First-principles data

crystal & symmetry & system & functional & smallest eigenvalue of the on-site force-constant matrix of P [eV/Å²] & on-site force constant of P along the intermediate principal axis [eV/Å²] & largest eigenvalue of the on-site force-constant matrix of P [eV/Å²] \\
\hline
bixbyite indium oxide & Ia$\bar{3}$ & phosphorus-for-oxygen substitution, charge +3, P relaxed off the site, like an interstitial beside a vacancy & r2SCAN & 16.3 & 25.3 & 32.5 \\